Simulation summary

r2SCAN+rVV10//rev-vdW-DF2 run on CH2OH adsorbate on Ru(0001) (remark: the same calculation in rev-vdW-DF2 missed its lab check) finished: formation energy w.r.t. CH4(g) + H2O(g) + H2(g) = 0.74 eV
HSE06 (relaxed in HSE06) run on nitrogen substituting for oxygen in amorphous InGaZnO4 with a low density of 5.53 g/cm³, Fermi level at the conduction band edge, reference states ½N2 and ½O2, oxygen site with original nearest neighbors Ga (1.87 Å) and In (2.11, 2.24, 2.42 Å) (remark: a learned potential made the glass; not checked against measurements, and a related check on crystals missed; one site in one model; includes a lasting rearrangement of the glass) finished: energy required to form the defect in charge state +1 = 5.08 eV
RPBE//rev-vdW-DF2 run on NH2 adsorbed on Rh(111) precovered with 6.0 Cl per nm², 1.01 nm² cell (remark: the same calculation in rev-vdW-DF2 missed its lab check on clean surfaces) finished: formation energy w.r.t. NH3(g) + H2(g) = 0.35 eV, change in adsorbate binding energy from the clean surface (positive = weakened, negative = strengthened) = 0.27 eV
optB88-vdW//rev-vdW-DF2 run on MoO(H2O)(NH) on Mo/N-terminated β-Mo2N(001) (remark: the same calculation in rev-vdW-DF2 missed its lab check) finished: E_form using solid Mo and NH3, H2O and H2 gases as references = -2.38 eV
r2SCAN+rVV10//rev-vdW-DF2 run on Co(CH3C(O)CHC(CH2)O) adspecies on the (100) surface of Co/Si-terminated CoSi (remark: the same calculation in rev-vdW-DF2 missed its lab check; the energy of spin polarization is rev-vdW-DF2's; the slab's lower magnetic state isn't used) finished: E_form using solid Co and CH4, H2O and H2 gases as references = 5.31 eV
r2SCAN+rVV10//rev-vdW-DF2 run on Ni(Me-amd) adsorbed on Al/Ni-terminated NiAl(110) precovered with 12.8 Al per nm², 0.94 nm² cell, Me-amd: N,N'-dimethylacetamidinate (remark: the same calculation in rev-vdW-DF2 missed its lab check on clean surfaces) finished: E_form using solid Ni and CH4, NH3 and H2 gases as references = 2.64 eV, change in adsorbate binding energy from the clean surface (positive = weakened, negative = strengthened) = -1.95 eV
optB88-vdW//rev-vdW-DF2 run on COOH adsorbed on Mo(110) precovered with 2.3 (Cp) per nm², 1.75 nm² cell (remark: the same calculation in rev-vdW-DF2 missed its lab check on clean surfaces) finished: formation energy w.r.t. H2O(g) + CH4(g) + H2(g) = 0.37 eV
optB88-vdW//rev-vdW-DF2 run on CoCp(CO) adsorbed on Si-terminated CoSi2(111) (remark: the same calculation in rev-vdW-DF2 missed its lab check) finished: E_form using solid Co and CH4, H2O and H2 gases as references = 6.20 eV
r2SCAN+rVV10//rev-vdW-DF2 run on CH3N(CH)CCHN(CH2)CH2 on δ-Ni2Si(100), Ni-terminated, in the b < a < c axis setting (remark: the same calculation in rev-vdW-DF2 missed its lab check) finished: formation energy w.r.t. CH4(g) + NH3(g) + H2(g) = 8.25 eV
RPBE//rev-vdW-DF2 run on SiFN(CH3)2 adsorbed on Si-terminated Mo3Si(110) (remark: the same calculation in rev-vdW-DF2 missed its lab check) finished: E_form relative to CH4, NH3, SiH4, HF and H2 gases = 0.52 eV
hybrid DFT (HSE06) run on H interstitial in amorphous Ga-Zn-O (Ga:Zn = 1:1), site-averaged, E_F at the CBM, relative to ½H2 (remark: a learned potential made the glass; not checked against measurements; some of its traps are shallow in r2SCAN, and may ionise in a larger cell) finished: energy required to form the defect in charge state -1 = 0.34 eV
rev-vdW-DF2 run on IrCp adsorbed on Ir(211) (remark: this method missed its lab check) finished: formation energy relative to Ir(s), CH4(g) and H2(g) = 3.70 eV
optB88-vdW//rev-vdW-DF2 run on CHCHC(CHC)CHCH adsorbed on Co(0001) (remark: the same calculation in rev-vdW-DF2 missed its lab check) finished: formation energy w.r.t. CH4(g) + H2(g) = 7.44 eV
HSE06 (relaxed in HSE06) run on self-trapped holes (a peroxide at charge +2) in amorphous In-Ga-Zn oxide (In:Ga:Zn = 1:1:2), mean over sites at the top of the valence band, Fermi level at the conduction band minimum, against the perfect film (remark: a learned potential made the glass; not checked against measurements, and a related check on crystals missed) finished: energy required to form the defect in charge state +2 = 3.73 eV, energy required to form the defect in charge state +1 = 2.06 eV
RPBE//rev-vdW-DF2 run on BF adsorbate on Pt(111) (remark: the same calculation in rev-vdW-DF2 missed its lab check) finished: formation energy w.r.t. BH3(g) + HF(g) + H2(g) = -3.06 eV
rev-vdW-DF2 run on AlH2 adsorbed on RhAl(110) exposing both Al and Rh atoms (remark: this method missed its lab check) finished: energy of formation from Al(s) and H2(g) = -1.48 eV
r2SCAN+rVV10//rev-vdW-DF2 run on SiHCl adsorbate on PtSi(011) with Si termination, indexed with axes b < a < c (remark: the same calculation in rev-vdW-DF2 missed its lab check) finished: formation energy w.r.t. SiH4(g) + HCl(g) + H2(g) = -1.44 eV
hybrid DFT (HSE06) run on F_O in amorphous In-Ga-Zn-O (In:Ga:Zn = 4:1:1), O site originally coordinated by three In at 2.08, 2.12 and 2.13 Å, Fermi level at the CBM, relative to ½F2 and ½O2 (remark: a learned potential made the glass; not checked against measurements; one site in one model) finished: energy required to form the defect in charge state +1 = -1.58 eV
r2SCAN+rVV10//rev-vdW-DF2 run on Ti(CH3NCH2) on the Si-terminated C49-TiSi2(021) surface (a < c < b) (remark: the same calculation in rev-vdW-DF2 missed its lab check) finished: E_form using solid Ti and CH4, NH3 and H2 gases as references = 0.65 eV
DFT (r2SCAN) run on TaN (P-62m), neutral vacant tantalum site, Δμ_i ≤ 0 and vacancy E_f ≥ 0 as the only bounds on the rich limits, no limits from other compounds (remark: not checked against measurements) finished: defect formation energy (Ta-rich) = 2.78 eV, defect formation energy (N-rich) = 0.08 eV
r2SCAN+rVV10//rev-vdW-DF2 run on SiIOCH(CH2N(CH3)2)(CH3) adsorbed on Si-terminated NiSi2(111) (remark: the same calculation in rev-vdW-DF2 missed its lab check) finished: formation energy (against CH4(g), NH3(g), H2O(g), SiH4(g), HI(g) and H2(g)) = 2.32 eV
HISS run on near-interface Si vacancy in SiO2/Si(111), 0.9 Å into the Si from interface 1, at a site bonded to 1 O + 3 Si, Fermi level at the VBM of Si, against Si (remark: one site in one model; includes a wider rearrangement of the stack; the carrier is trapped on other atoms nearby; a lower state of another sort isn't counted; not checked against measurements) finished: formation energy of the -2 charge state = 6.75 eV
DFT (r2SCAN) run on substitutional F on the O site in amorphous In-Zn-O (In:Zn = 1:1), O site, pre-defect bonds 1.86/1.88 Å to Zn and 2.07 Å to In, E_F = E_C, vs. ½F2 and ½O2 (remark: a learned potential made the glass; not checked against measurements; one site in one model; in a larger cell the conduction band may take its electrons) finished: energy required to form the defect in charge state -1 = 0.51 eV
optB88-vdW//rev-vdW-DF2 run on Al(CH3CH(CH2)CH3)(CH3CH(CH3)O) adsorbed on Al-terminated Al3Ti(110) (remark: the same calculation in rev-vdW-DF2 missed its lab check) finished: E_form using solid Al and CH4, H2O and H2 gases as references = 1.68 eV